trigonal BaLaCu$_{2}$Zn$_{2}$ (P$\bar{3}$m1) was studied in r2SCAN+SOC, where its mean atomic volume equals 24 Å³ per atom. Within DFT (PBEsol), Mg3HgSe4 (Pm-3m) is found to have a mean atomic volume of 21 Å³ per atom.